DFT results

Compound; Symmetry; Case; Theory; Remark; Result
LaCoAs2; P4/nmm, no. 129; on the lattice of LaCoSb2; DFT-PBEsol; -; net magnetic moment μ 0.24 μB per atom
La2SbBr2; P-3m1, no. 164; -; vdW-DF-C09; -; D(E) averaged from about 0.2 eV below to about 0.2 eV above E_F 0.395 states/eV per atom
NbCo2Pb; Fm-3m, no. 225; -; MACE-MPA-0 (machine-learned potential); -; compression modulus 166 GPa
MnFeHfSi2; I-4m2; -; PET-OMat-S (machine-learned potential); without LO-TO splitting; maximum zone-center phonon frequency (no LO-TO splitting) 494 1/cm
Na2Ga2GeSn; P-6m2, no. 187; -; DFT-HSE06; -; computed electronic band gap 0.00 eV
Pd6Cu; C2/m; -; DFT-PBEsol; -; mean atomic volume 14.1 A^3/atom
CsH; Pm-3m, no. 221; -; DFT-r2SCAN; -; m_e* 0.40 mₑ
FeRu2Co2Pt4; Cm, no. 8; -; DFT-PBEsol; -; ΔE_f 0.02 eV atom⁻¹
TiW2AlC2; P63/mmc, no. 194; -; DFT-r2SCAN; -; mean atomic volume 12.1 A^3/atom
SnGeSe2; Pmn21, no. 31; +1% uniaxial strain along [100], other dimensions held; DFT-HSE06; -; computed electronic band gap 1.11 eV
CaYCo2Ga; Imm2, no. 44; -; DFT (LDA); -; mean atomic volume 17.2 A^3/atom
ZrPd5Ag2; I4/mmm, no. 139; -; EAM (force field); without LO-TO splitting; maximum zone-center phonon frequency (no LO-TO splitting) 215 1/cm
Ba2SrAg3In9; Fmm2, no. 42; -; DFT-PBEsol; -; ΔE_f -0.38 eV atom⁻¹
Mn2Mo2Cr3Ru; Pmmm, no. 47; -; DFT-PBEsol; doubtful; computed electronic band gap 0.00 eV
TiZnIn2; P4/mmm; -; WC; -; compression modulus 98 GPa
Pd2Ge; I4/mmm; -; PET-MAD-S 1.6 (machine-learned potential); doubtful: it relaxed to a cell whose proportions differ from the given one's by over 8%; mean atomic volume 16.2 A^3/atom